Calculated properties

| compound | space group | system | theory | remark | result | measured |
|---|---|---|---|---|---|---|
| CaAuBi | P63mc, No. 186 | (0001)-plane biaxial strain: +3% | MS-PBEl | - | computed band gap 0.00 eV | - |
| BaSrSeTe | R3m, No. 160 | - | r2SCAN | - | computed smallest direct gap 2.574 eV | - |
| CsLaS2 | R-3m, No. 166 | - | PBEsol | without LO-TO splitting | highest zone-center phonon frequency 240 cm-1 | - |
| TiTcPdAl | F-43m | - | PBEsol | - | lowest optical phonon at the zone centre (negative if imaginary) 214.8 cm⁻¹ | - |
| HfAl3C3Si | R3m, No. 160 | - | r2SCAN+SOC | doubtful: it includes the strain energy of another functional's geometry | formation energy -0.12 eV/atom | - |
| SiGe4C3 | I-42m, No. 121 | (100)-plane biaxial strain: +1.5% | HSEsol | - | computed smallest direct gap 0.929 eV | - |
| HfZrSeTe5 | Pm, No. 6 | - | LDA | doubtful: it includes the strain energy of another functional's geometry | formation energy -0.73 eV/atom | - |
| CaAuGa6 | P4/mmm, No. 123 | pressure: 5 GPa | BEEF-vdW | - | volume 19.3 Å³/atom | - |
| RhCoZnAl | F-43m, No. 216 | - | MACE-MPA-0 (machine-learned potential) | - | bulk modulus 176 GPa | - |
| FeCuP2O6 | R3, No. 146 | - | PBEsol | - | largest spin moment on one atom 3.741 μB | - |
| δ-vanadium nitride | - | - | GW (G0W0 from PBEsol) | - | density of states within about 0.2 eV of the Fermi level 0.855 states/eV per atom; mean Fermi velocity 4.325 10⁵ m/s | - |
| CdSnO3 | R-3c | -2% biaxial strain in the (0001) plane | DD-r2SCANH | - | computed band gap 3.36 eV | unstrained CdSnO3 (perovskite): band gap 3.0 eV |
| Be2SnGeSb4 | I-4 | - | r2SCAN | - | density 5.379 g/cm³; mean distance to the nearest neighbour 2.527 Å; lattice constant a 5.982 Å; lattice constant c 12.02 Å; mean distance from the Sb site to its 4 nearest neighbours 2.603 Å | - |
| ZnGaSnBi3 | Imm2 | - | HSE06 | - | density of states within about 0.2 eV of the Fermi level 0.068 states/eV per atom | - |
| SiGeO4 | P21, No. 4 | - | HSE06+BSE | - | binding energy of the lowest direct exciton 1.290 eV; refractive index at 589 nm with excitons 1.622 | - |
| SnZn7S7Se | P3m1 | - | r2SCAN | - | hole mass (harmonic mean over directions) 0.582 m_e; median energy of the optical transitions 5.860 eV | - |
| Ba2Ru4As3P | Amm2, No. 38 | - | PBEsol | - | formation energy -0.77 eV/atom | - |
| Ge4SeTe3 | Pm, No. 6 | pressure: 4 GPa | HSE06 | - | longest distance from Ge to its first shell of neighbours 3.229 Å; change in volume -8.795 % | - |
| BaPtTeS6 | P-31c, No. 163 | - | PET-OMat-S (machine-learned potential) | - | transverse speed of sound in a polycrystal 1.884 km/s; elastic Debye temperature 209.4 K | - |
| Sn4GeS4Se6 | P3m1, No. 156 | +3.6% [0001] uniaxial strain | rev-vdW-DF2 | - | volume 25.0 Å³/atom | - |
| C6H6O7 | P212121, No. 19 | pressure: 2 GPa | DD-r2SCANH | - | computed smallest direct gap 8.725 eV | - |
| ScGaAlN3 | P3m1 | - | PBEsol | - | volume 9.7 Å³/atom | - |
| NiCu6 | C2/m | -1.5% uniaxial strain along [010] | r2SCAN+rVV10 | - | volume 11.1 Å³/atom | - |
| Hg4SSeTe2 | I-4, No. 82 | - | MACE-MPA-0 (machine-learned potential) | - | volume 33.0 Å³/atom | - |